DFT results

compound  symmetry  case  functional  remark  result
Mg5ZnO6  C2/m  (100) surface, 12.7 Å film  DFT (r2SCAN)  -  surface energy γ 1.1 J/m²
gallium antimonide (GaSb)  I-4m2, tetragonal  (100) surface plane, 16.6 Å thick film  DFT (PBEsol)  doubtful: it includes the strain energy of another functional's geometry  surface energy γ 0.5 J/m²
strontium palladium oxide (SrPd3O4)  Pm-3n, cubic  Sr_Pd× center, 32 atoms per supercell, pure elements as reference  PET-OMat-S (machine-learned potential)  -  defect formation energy -3.0 eV
MoSeTe  R3m, rhombohedral  freestanding sheet, 1L  PBE+D3(BJ)  doubtful  E_vac − E_VBM 5.5 eV